RbCrSnSe₄ (rubidium chromium tin selenide) (space group P1), P1 order with 67% unlike pairs by DFT-PBEsol -> net magnetization 0.43 μ_B/atom
MgCrF₅ (magnesium chromium fluoride) (space group C2/c), spins 90° spiral by WC -> net magnetization 0.00 μ_B/atom
rosiaite-type nickel antimonate (space group P3̄1m), at 1.5 GPa by hybrid DFT (HSE06) -> net magnetization 0.22 μ_B/atom
Sr₂NiO₂ClI (space group I4mm) by DFT (LDA) -> net magnetization 0.11 μ_B/atom
RuCo2Ni2 (space group C2/m) by DFT-PBEsol (remark: doubtful: two programs disagree under PBEsol) -> net magnetization 0.78 μ_B/atom
U-Rh-In compound URhIn (space group P6̄2m) by DFT-PBEsol -> net magnetization 0.62 μ_B/atom
Mn₃GeSn₂ (space group P6/mmm), spins ferromagnetic by optB88-vdW -> net magnetization 1.13 μ_B/atom
Cu-Fe-Co compound Cu₈FeCo (space group Cmmm) by DFT-PBEsol -> net magnetization 0.42 μ_B/atom
potassium oxopentachloromolybdate(V) (space group I4mm), -3% uniaxial strain along [100] by revTPSS -> net magnetization 0.11 μ_B/atom
RbGdS₂ (rubidium gadolinium sulfide) (space group P6₃/mmc) by r2SCANh -> net magnetization 1.75 μ_B/atom
Sm-Y-Co compound SmYCo (space group Immm) by SOGGA (remark: doubtful) -> net magnetization 1.99 μ_B/atom
BaCo₆As₂ (barium cobalt arsenide) (space group P4/mmm), +2.4% biaxial strain in the (001) plane, other dimensions held by DFT (r2SCAN) -> net magnetization 1.14 μ_B/atom
Mn-Fe-Pd compound Mn₃FePd₄ (space group P2/m) by DFT (r2SCAN) -> net magnetization 2.11 μ_B/atom
Gd₂InO₂ (gadolinium indium oxide) (space group I4/mmm) by PBEsol+U+SOC -> net magnetization 2.89 μ_B/atom
NaFe2BiO6 (space group R3), spins alternating (0001) planes by DFT (r2SCAN) -> net magnetization 0.20 μ_B/atom
Mg-Y-Ni compound MgY₂Ni₉ (space group R3m) by DFT-PBEsol -> net magnetization 0.13 μ_B/atom